monoclinic Ga2SrAs2 in P2/m; r2SCAN+rVV10; mean atomic volume 24.1 Å³/atom
tetragonal TaNiO4 in I4_1md; r2SCAN+U; elastic shear modulus 91 GPa; tensile modulus 235 GPa